| Formula | System | Theory | Remark | Result |
|---|---|---|---|---|
| HCN* decomposition into CN* and H* on iridium (111) precovered with 6.8 CN nm⁻² | slab area 1.03 × 10⁻¹⁴ cm² per cell | rev-vdW-DF2 | this method missed its lab check on clean surfaces' barriers; the barrier may be too high, as the path starts above the reactants' lowest state; the layer rearranges into a higher form than its reference, and a lower one may exist; the search may have missed a lower arrangement of the layer | transition-state energy relative to the adsorbed reactant 1.89 eV; transition-state energy referenced to the vapor-phase reactant 0.47 eV; transition-state energy relative to that on the clean surface, both referenced to the gas phase 0.83 eV |
| Ni(iPr-amd)2* → Ni(CH3CH(CH2)NC(CH3)NCH(CH3)CH3)(iPr-amd)* + H* on Al/Ni-terminated NiAl(110) in the presence of 4.9 preadsorbed C2H5 per nm² | 1.64 nm² cell, iPr-amd: N,N'-diisopropylacetamidinate | r²SCAN+rVV10//rev-vdW-DF2 | the same calculation in rev-vdW-DF2 missed its lab check on clean surfaces' barriers; the barrier may be too high, as the path starts above the reactants' lowest state | transition-state energy relative to the adsorbed reactant 2.12 eV; transition-state energy referenced to the vapor-phase reactant 1.13 eV |
| surface reaction Ru(acac)3(ads) → Ru(acac)2(ads) + acac(ads) on Ru(0001) at an initial O coverage of 5.0 nm⁻² | 1.59 nm² cell, acac: acetylacetonate | rev-vdW-DF2 | this method missed its lab check on clean surfaces' barriers; the barrier may be far too high, as the path may not begin at the reactant's lowest pose; DFT didn't follow the whole path | transition-state energy relative to the adsorbed reactant 1.03 eV |
| loss of one H atom from adsorbed N2H4 to the Rh(111) surface, leaving NH2NH* and H*, at a CO precoverage of 9.9 per nm² | slab area 1.01 × 10⁻¹⁴ cm² per cell | rev-vdW-DF2 | this method missed its lab check on clean surfaces' barriers | transition-state energy relative to the adsorbed reactant 1.43 eV; reverse activation energy relative to the separately adsorbed products 1.01 eV; transition-state energy relative to that on the clean surface, both referenced to the gas phase 0.08 eV |